DFT results

[r²SCAN] Zr2Al5Si (C2/m, monoclinic): energy of formation = -0.51 eV/atom
[r²SCAN+rVV10] Co2GaRh3S8 (R-3m): energy of formation = -0.64 eV/atom
[r²SCAN+U] Sr6Ni5O15 (R32, rhombohedral) (remark: the magnetic order is undecided): net moment = 0.08 μB/atom
[r²SCAN] Pt2Mo-type MoNi2 (Immm): density = 9.83 g/cm³, energy above competing phases = 6 meV/atom, cohesive energy = 5.02 eV/atom, states at Fermi level = 0.69 per eV per atom
[Boltzmann equation in the hybrid HSE06] sodium cuprate(III) (NaCuO2) (Amm2, orthorhombic), temperature: 300: mean lattice thermal conductivity at 300 K by the Boltzmann equation in HSE06 = 15.67 W/(m K), lattice thermal conductivity in HSE06 at 300 K in the worst direction = 4.26 W/(m K), ratio of the lattice thermal conductivity in HSE06 at 300 K in the best direction to that in the worst = 8.7, mean width of the phonons, as a share of their frequency, in HSE06 at 300 K = 2.5 %, share of the lattice thermal conductivity that is tunnelling between modes at 300 K by the Boltzmann equation in HSE06 = 2.16 %
[PBEsol] U2Cr2C3 (C2/m, monoclinic): volume = 11.7 Å³/atom
[r²SCAN] CaMnNCl (Pmmn, orthorhombic): energy of formation = -1.52 eV/atom
[HSE06] MgTa4O11 (C2): calculated least direct gap = 4.15 eV, calculated band gap with spin-orbit coupling = 4.13 eV